First-principles data

SrAuSbSe3 in P2_1/m / r2SCAN+rVV10 / volume-normalized absorption cross section of a small nanosphere in water (400–700 nm): 6.5 μm²/μm³ / volume-normalized absorption cross section of a small nanosphere in water (700–1350 nm): 2.5 μm²/μm³
Sc2RhIrAl4 in Amm2 / r²SCAN / volume-normalized absorption cross section of a small nanosphere in water (400–700 nm): 19 μm²/μm³ / volume-normalized absorption cross section of a small nanosphere in water (700–1350 nm): 5.4 μm²/μm³